Simulation summary

Within r2SCAN+rVV10, C14H20O5 in P21 is found to have a heat of formation of -0.32 eV/atom. HfNb2Mo in Immm was studied in r2SCAN, where its heat of formation equals -0.06 eV/atom. Ca3As2 in P-3m1 was studied in r2SCAN+rVV10, where its heat of formation equals -1.36 eV/atom. Within r2SCAN, FePt2 intermetallic in #189 is found to have a heat of formation of -0.27 eV/atom.